DFT results

formula	case	functional	remark	initial-state O 1s binding-energy shift (relative to its element's mean in the defect-free film) [eV]	initial-state O 1s binding-energy shift (relative to the same atom without the defect) [eV]
a-InGaZnO4 (cooling rate 3 K/ps)	O atom (bonded to 3 In and 1 Ga; 2.53 Å from the defect) at an O vacancy holding one H (charge -1; as H on metal; the missing O was bonded to 2 Ga and 1 Zn; nearest metals Zn at 1.4 Å, Ga at 1.4 Å, Ga at 2.0 Å, Zn at 3.4 Å and Zn at 3.7 Å)	r2SCAN	not checked against measurements; a learned potential made the glass; it may ionize in a larger cell; metals trap two of the electrons, and in HSE06 such forms are almost never as stable as charge +1; without the cell's charged background, about 0.2 eV higher per unit of positive charge; with the core hole its sign may differ	0.21	-0.07